{"compound": "In-Ga-Zn oxide (amorphous, 1:2:1 metal atomic ratio)", "system": "hydroxyl's O at interstitial H (charge +1)", "method": "r²SCAN with half a core hole", "remark": "such values missed their lab check; a learned potential made the glass; some sites include a lasting rearrangement of the glass", "chemical shift of the O K-edge NEXAFS onset from the same atom's defect-free value, mean across 32 sites [eV]": 2.01, "shift of the O K-edge absorption threshold with respect to the same atom in the absence of the defect, minimum across 32 sites [eV]": 0.96, "O K-edge absorption onset shift relative to the same atom without the defect, maximum over 32 sites [eV]": 3.00, "spread (1 s.d.) of the X-ray absorption onset shift at the oxygen K edge among 32 sites [eV]": 0.43, "ΔE_onset(O K-edge), defect minus pristine at the same atom, mean of 8 sites bonded to 2 Ga [eV]": 1.94, "O K-edge XANES onset energy shift with respect to the same atom in the defect-free host, averaged over the 5 sites where the absorber is bonded to 1 Ga and 1 Zn [eV]": 2.22}
{"compound": "reaction Ir(EtCp)(chd)* → Ir(cyclo[C(CHCH3)CHCHCHCH])(chd)* + H* on Ir(211) precovered with 5.5 H per nm²", "system": "1.82 nm² cell, chd: 1,3-cyclohexadiene", "method": "harmonic transition-state theory on RPBE//rev-vdW-DF2", "remark": "an adsorbate's ring lies on the surface, and has nearly left its metal; may be too fast, as any rise to the separated fragments isn't counted", "log₁₀ of the forward rate constant kf (s⁻¹) at 200 °C": 4.1, "log₁₀ of the forward rate constant kf (s⁻¹) at 300 °C": 5.6, "log₁₀ of the forward rate constant kf (s⁻¹) at 400 °C": 6.6}
{"compound": "amorphous In-Ga-Zn oxide (In:Ga:Zn = 5:1:6)", "system": "O atom (bonded to 3 In; 2.68 Å from the defect) at an O vacancy holding one H (charge +1; as H on metal; the missing O was bonded to 3 In and 1 Ga; nearest metals Ga at 1.7 Å, In at 2.4 Å, In at 2.4 Å, In at 2.8 Å and Zn at 3.5 Å)", "method": "LAK on r²SCAN geometries", "remark": "such values missed their lab check; a learned potential made the glass", "¹⁷O C_Q [MHz]": 4.67}
{"compound": "amorphous gallium zinc oxide with an atomic Ga:Zn ratio of 2:1", "system": "O atom (bonded to 2 Ga and 2 Zn; 3.77 Å from the defect) at interstitial H (charge +1; as a hydroxyl; nearest metals Ga at 2.3 Å, Ga at 2.6 Å, Ga at 2.7 Å, Ga at 3.1 Å and Ga at 3.3 Å)", "method": "r2SCAN meta-GGA", "remark": "not checked against measurements; a learned potential made the glass; includes a lasting rearrangement of the glass; without the cell's charged background, about 0.2 eV higher per unit of positive charge; with the core hole its sign may differ", "initial-state oxygen 1s core-electron binding energy minus its mean value in the film without defects [eV]": 0.65, "change in the atom's initial-state O 1s binding energy on introducing the defect [eV]": 0.69}
{"compound": "reaction C2H6* → 2 CH3* on Al-terminated D023-ZrAl3(110)", "method": "rev-vdW-DF2", "remark": "not checked against measurements", "ΔrE for separately adsorbed species [eV]": 0.05}
{"compound": "rutile TiO₂", "space_group": "P4₂/mnm, No. 136", "system": "chromium-on-titanium substitution, charge -1, spin 3/2, about D2h symmetry, nucleus: Cr with 6 O at 1.98 to 2.00 Å, part of the defect and with the most spin", "method": "PBEsol on HSE06 geometries", "remark": "not checked against measurements", "⁵³Cr quadrupolar coupling constant CQ [MHz]": -2.52}
{"compound": "amorphous indium gallium oxide with an atomic In:Ga ratio of 2:1", "system": "O atom (bonded to 2 In and 1 Ga; 2.60 Å from the defect) at interstitial H (charge -1; as H on metal; nearest metals In at 1.9 Å, In at 2.3 Å, Ga at 3.0 Å, Ga at 3.1 Å and In at 3.2 Å)", "method": "r2SCAN meta-GGA", "remark": "not checked against measurements; a learned potential made the glass; usually not the lowest form at this charge; without the cell's charged background, about 0.2 eV higher per unit of positive charge; with the core hole its sign may differ", "initial-state oxygen 1s core-electron binding energy minus its mean value in the film without defects [eV]": -0.67, "change in the atom's initial-state O 1s binding energy on introducing the defect [eV]": -0.40}
{"compound": "Si–O bond cleavage in the low-k organosilicate cluster model Si(OSiH₃)(CH₃)₂–OSiH₃ by HF with HCl in aqueous solution", "system": "associative mechanism, 3 additional explicit waters, preformed etchant complex at 1 mol/L", "method": "ωB97M-V/C-PCM//B3LYP-D4", "remark": "this method missed its lab check; in ωB97M-V/SMD it lies below a neighboring minimum, so is no barrier from that side", "Gibbs free energy of TS2 (Si–O bond cleavage) relative to the separated reactants at 25 °C [kJ/mol]": 66.8}
{"compound": "C₂H₆(ads) → 2 CH₃(ads) on NiAl(100) with Al termination", "method": "harmonic transition-state theory on rev-vdW-DF2", "remark": "this method missed its lab check on barriers", "log₁₀ of the forward rate constant kf (s⁻¹) at 200 °C": -8.6, "log₁₀ of the forward rate constant kf (s⁻¹) at 300 °C": -4.9, "log₁₀ of the forward rate constant kf (s⁻¹) at 400 °C": -2.2, "log10 kb (s⁻¹ per site, unit coverages) at 300 °C": -14.2, "log10 γ at 300 °C, γ = reaction probability per gas-surface collision": -16.9}
{"compound": "pristine (100) face of TiN", "system": "ordered monolayer of the alkyne C12H5F17 (R-C≡CH → RCC* + ½ H2, R = 1H,1H,2H,2H-perfluorodecyl), 3.74 molecules per square nanometre, with 2 in the computational cell", "method": "BEEF-vdW on rev-vdW-DF2 geometries", "remark": "not checked against measurements", "grafting energy per molecule from the vapour onto the ungrafted surface (favourable when negative) [eV]": -1.08, "substrate workfunction (WF) before SAM deposition [eV]": 3.14}
{"compound": "V_O near the m-ZrO₂(001)/a-SiO₂ interface", "system": "distance to interface 2 = 1.9 Å, in a-SiO₂, Si coordination number 2", "method": "HSE06 hybrid DFT", "remark": "one site in one model", "spin-only total magnetic moment of the supercell, charge state +2 [μ_B]": 0.00, "shortest Si-Si distance across the vacancy in charge state +2 [angstrom]": 4.97}
{"compound": "monoclinic ZrO2", "space_group": "P21/c", "system": "Sc on Zr's site next to a vacancy of O, charge +2, spin 1/2, on the O site with 3 Zr at a mean 2.09 Å, about C1 symmetry, nucleus: Zr with 7 O at 2.04 to 2.28 Å, 4.66 Å from the atom with the most spin", "method": "PBEsol on HSE06 geometries", "remark": "the isotropic part lacks core polarization", "Zr-91 spin-dipolar hyperfine constant A_dip (A∥ = A_iso + 2A_dip) [MHz]": -1.49}
{"compound": "OH-terminated α-cristobalite SiO₂(101), 4.9 single SiOH/nm²", "system": "reaction O-AlMeCl* + NH3 → O-AlCl(NH2)* + CH4 (co-reactant's ligand exchange; following O-H* + AlMe2Cl → O-AlMeCl* + CH4; the grafted Al is bonded to one O and one OH of the surface), A = 1.63 nm² per surface cell", "method": "transition-state theory on r²SCAN+rVV10", "remark": "this method missed its lab check on barriers", "log₁₀ of the rate of crossing the barrier from the gas, per free site, in s⁻¹, at p = 1 Torr and T = 300 °C": 1.1, "log₁₀ of the rate of crossing the barrier from the gas, per free site, in s⁻¹, at p = 1 Torr and T = 400 °C": 1.1, "log k (base 10, s⁻¹) referenced to the adsorbed state, T = 100 °C": -4.3, "log k (base 10, s⁻¹) referenced to the adsorbed state, T = 200 °C": -0.9, "log k (base 10, s⁻¹) referenced to the adsorbed state, T = 300 °C": 1.3, "log k (base 10, s⁻¹) referenced to the adsorbed state, T = 400 °C": 2.8}
{"compound": "amorphous indium gallium oxide with an atomic In:Ga ratio of 1:2", "system": "O atom (neighbours Ga at 1.82 Å (which has 4 O), Ga at 1.94 Å (5 O), Ga at 1.96 Å (5 O); 2.17 Å from the defect) at an O vacancy (charge +2; the missing O was bonded to 2 In and 1 Ga; nearest metals Ga at 2.1 Å, In at 2.2 Å, In at 2.4 Å, Ga at 2.9 Å and Ga at 3.4 Å), 1 eV smearing, energy calibration from the experimental ZnO peak position", "method": "r²SCAN with a full core hole", "remark": "such values missed their lab check; a learned potential made the glass", "O K-edge onset energy (σ = 0.25 Mb) [eV]": 532.73, "centroid energy of the O K-edge absorption spectrum between 528 and 548 eV [eV]": 538.84, "energy position of peak 1 of 3 in the O K-edge X-ray absorption near-edge structure [eV]": 535.0, "hν at the 2nd of 3 O K-edge absorption maxima [eV]": 537.3, "hν at O K-edge XAS peak 3 of 3 [eV]": 546.2}
{"compound": "amorphous indium gallium oxide with an atomic In:Ga ratio of 1:5", "system": "O atom (bonded to 3 Ga; 2.23 Å from the defect) at interstitial H (charge -1; as a hydroxyl; nearest metals Ga at 2.5 Å, In at 2.7 Å, Ga at 2.7 Å, Ga at 2.9 Å and Ga at 2.9 Å)", "method": "HSE06 on r²SCAN geometries", "remark": "such values missed their lab check; a learned potential made the glass; metals trap two of the electrons, and in HSE06 such forms are almost never as stable as charge +1", "¹⁷O C_Q [MHz]": 4.42}
{"compound": "InAlP2 (P-4m2) with Se on 6.25% of the P sites (1.4×10²¹ cm⁻³)", "system": "ordered alloy, periodic array of neutral dopants, at the undoped r2SCAN lattice, no spin-orbit coupling", "method": "HSE06 on r²SCAN geometries", "remark": "this method missed its lab check", "optical effective mass of the undoped host in the rigid-band approximation at the same electron concentration [m_e]": 0.438, "unscreened ħω_p (undoped host, rigid bands, same electron concentration) [eV]": 2.07}
{"compound": "alpha-Al₂O₃", "space_group": "R3̄c, No. 167", "system": "pair made of a zirconium-on-aluminum substitution and an interstitial hydrogen atom, spin-1 center in the -2 charge state, symmetry close to C3", "method": "PBEsol on HSE06 geometries", "remark": "not a gapped ground state in this method", "net spin magnetization summed over all Al sites [electrons]": 0.20, "net spin magnetization summed over all H sites [electrons]": 0.12, "net spin magnetization summed over all O sites [electrons]": 0.62, "net spin magnetization summed over all Zr sites [electrons]": 1.06}
{"compound": "one extra Sb atom in amorphous SiC:H containing 42% H", "system": "defect charge 0, energetically preferred site of each cell, arithmetic mean over cells", "method": "PBEsol on r²SCAN geometries", "remark": "not checked against measurements; the glass is a bond-switching model", "solution energy referenced to bulk Sb [eV]": 1.78, "solution energy relative to a free Sb atom [eV]": -1.32}
{"compound": "wurtzite GaN", "space_group": "P63mc", "system": "Cd on Ga's site next to Mn on Ga's site, charge +1, spin 1, about Cs symmetry, nucleus: Ga with 4 N at 1.92 to 2.01 Å, 3.22 Å from the atom with the most spin, mean of 2 alike", "method": "PBEsol on HSE06 geometries", "remark": "the isotropic part lacks core polarization", "isotropic hyperfine parameter a(⁶⁹Ga) [MHz]": 25.6, "Ga-69 dipolar hyperfine constant A_dip (A∥ = A_iso + 2A_dip) [MHz]": 2.84}
{"compound": "Re", "space_group": "P6₃/mmc, No. 194", "system": "free-standing wire, 0.74 nm across and running along [0001],, 13 atoms/cell", "method": "RPBE on rescaled r²SCAN geometries", "remark": "this method missed its lab check on elements' work functions", "electron work function [eV]": 4.25}
{"compound": "parallel bilayer of CdI2-type ZnBr2 on SnS2 midway between AbC AbC and AbC BcA stacking", "system": "stacking notation starts at the bottom, capitals mark anions, common in-plane lattice imposed on the layers", "method": "rev-vdW-DF2", "remark": "not checked against measurements; sensitive to the choice of valence shells", "E_rel (reference: AbC AbC stacking) [meV per unit cell]": 16.10, "spacing of the atomic planes bounding the van der Waals gap [angstrom]": 3.257}
{"compound": "hafnon (HfSiO₄)", "system": "pair made of a boron-on-silicon substitution and a boron-on-silicon substitution, charge -1, spin 1/2, about C1 symmetry, nucleus: O with 1 B at 1.44 Å and 2 Hf at 2.13 to 2.21 Å, 2.48 Å from the atom with the most spin", "method": "DD-PBE0 on HSE06 geometries", "remark": "this charge is never the stable one", "¹⁷O isotropic hyperfine coupling constant [MHz]": -4.74, "¹⁷O dipolar hyperfine coupling T (A∥ = a_iso + 2T) [MHz]": -8.10, "¹⁷O NQCC [MHz]": -3.80, "∫(ρ↑ − ρ↓) dV over the atom's Voronoi cell [electrons]": 0.044}
{"compound": "reaction Mo((CH3)3CN)2Cl2* → Mo((CH3)3CN)2Cl* + Cl* on Mo(110) precovered with 2.3 (CH3)3CN per nm²", "system": "in-plane cell area 1.75 nm²", "method": "rev-vdW-DF2", "remark": "the saddle has no imaginary mode on a rigid slab", "length of the breaking Mo-Cl bond in the transition state [angstrom]": 3.52, "transition-state net Bader charge of the adsorbate [e]": -1.83, "zero-point energy correction to the forward activation energy [eV]": 0.00}
{"compound": "CHCOH adsorbed on Al/Ru-terminated RuAl(110)", "method": "detailed balance with unit sticking on optB88-vdW//rev-vdW-DF2", "remark": "the same calculation in rev-vdW-DF2 missed its lab check on binding energies", "base-10 logarithm of the desorption rate constant in s⁻¹ at 200 °C": -16.2, "base-10 logarithm of the desorption rate constant in s⁻¹ at 300 °C": -10.2, "base-10 logarithm of the desorption rate constant in s⁻¹ at 400 °C": -6.1}